Calculated properties

When a suspended 0.61 nm diameter [110]-oriented nanowire of Co in Fm-3m, cubic (temperature 300 K, axial current flow, 7 atoms in the 1D unit cell) is calculated with DFT (PBEsol) (remark: not checked against measurements; a lower magnetic state may have been missed), the ballistic conductance for a Fermi level shift of -0.2 eV is 6.57 G₀, the ballistic conductance for a Fermi level shift of -0.1 eV is 7.37 G₀, the ballistic conductance for a Fermi level shift of +0.1 eV is 6.98 G₀ and the ballistic conductance for a Fermi level shift of +0.2 eV is 7.39 G₀.
We ran PBEsol on rescaled r2SCAN geometries on a free-standing 1.03 nm diameter [110] nanowire of Ag in Fm-3m (14 atoms per repeat, 300 K, current along the wire) (remark: not checked against measurements) and found that its ballistic conductance is 9.98 G₀, its ballistic conductance per unit cross-sectional area is 0.951 ×10¹⁵ S/m², its ballistic conductance per unit area relative to bulk is 1.03 and its σ/σ_bulk (same constant τ) is 0.977.
When a suspended 0.82 nm diameter [110]-oriented nanowire of WSi2 in I4/mmm, tetragonal (18 atoms per unit cell, composition W6Si12, T = 300 K, transport along the wire axis) is calculated with PBEsol on rescaled r2SCAN geometries (remark: not checked against measurements; partly reconstructed from the ideal cut), the ballistic conductance is 4.99 G₀, the ballistic conductance per unit cross-sectional area is 0.729 ×10¹⁵ S/m², the ballistic conductance per unit area relative to bulk is 5.30 and the σ/σ_bulk (same constant τ) is 2.78.
We ran PBEsol on rescaled r2SCAN geometries on a suspended 0.59 nm diameter [111]-oriented nanowire of Al in Fm-3m, cubic (temperature 300 K, axial current flow, 12 atoms in the 1D unit cell) (remark: not checked against measurements; partly reconstructed from the ideal cut) and found that its ballistic conductance for a Fermi level shift of -0.2 eV is 0.969 G₀, its ballistic conductance for a Fermi level shift of -0.1 eV is 0.0931 G₀, its ballistic conductance for a Fermi level shift of +0.1 eV is 0.172 G₀ and its ballistic conductance for a Fermi level shift of +0.2 eV is 1.75 G₀.